DFT results

Compound & System & Method & Remark & Thermochemical threshold energy at 0 K [eV] \\
\hline
gas-phase ion-pair formation e⁻ + c-C3H6 → C3H5⁺ (SMILES [CH]1CC1) (rearranged) + H⁻ + e⁻ & parent molecule: cyclopropane & B2GP-PLYP-D3(BJ)//ωB97X-D3(BJ) & not checked against measurements & 10.73 \\
gas-phase electron-impact dissociative ionization e + LaCl$_3$(PH$_3$) → LaCl$_2$(PH$_3$)⁺ + Cl + 2e & - & B2GP-PLYP-D3(BJ)//ωB97X-D3(BJ) & not checked against measurements & 10.80 \\
gas-phase dissociative ionization e⁻ + PdH(acac) → PdH⁺ + acac + 2 e⁻ & acac: acetylacetonato & ωB97M-V//ωB97X-D3(BJ) & not checked against measurements & 10.95 \\
Cl⁻ formation via the gas-phase ion-pair process CrCl + e → Cl⁻ + Cr⁺ + e & - & PBE0-D3(BJ)//ωB97X-D3(BJ) & not checked against measurements & 7.31 \\
gas-phase EI fragmentation pathway (COF)$_2$ + e⁻ → OCFCO + F⁺ + 2e⁻ & parent molecule: oxalyl fluoride & CCSD(T)//ωB97X-D3(BJ) & - & 22.27 \\
dissociative (e,2e) ionization of gas-phase Mg(NCO)$_2$ to NCO⁺ and neutral Mg(NCO) & - & r2SCAN-D4//ωB97X-D3(BJ) & not checked against measurements & 16.30 \\
gas-phase dissociative ionization e⁻ + AsH2(SiMe3) → AsH2 + SiMe3⁺ + 2 e⁻ & - & ωB97M-V//ωB97X-D3(BJ) & not checked against measurements & 9.04 \\
gas-phase electron-impact dissociative ionization e + InF$_2$(NH$_2$) → InF(NH$_2$)⁺ + F + 2e & - & ωB97M-V//ωB97X-D3(BJ) & not checked against measurements & 12.37 \\
gas-phase ion-pair formation e⁻ + SiF2(NHMe) → SiF(NHMe)⁺ + F⁻ + e⁻ & - & PBE0-D3(BJ)//ωB97X-D3(BJ) & not checked against measurements & 10.19 \\
electron-attachment-induced cleavage of vapor-phase POBr$_2$ into neutral POBr and the atomic bromine anion & - & ωB97M-V//ωB97X-D3(BJ) & not checked against measurements & -2.29 \\
BCl⁻ + AsH$_3$ channel of dissociative attachment to BCl(AsH$_3$) in the gas phase & - & PBE0-D3(BJ)//ωB97X-D3(BJ) & not checked against measurements; the neutral has a lower form & -0.03 \\
gas-phase EI fragmentation pathway Mo(O)HCl + e⁻ → Mo(O)H + Cl⁺ + 2e⁻ & - & B2GP-PLYP-D3(BJ)//ωB97X-D3(BJ) & not checked against measurements & 17.62 \\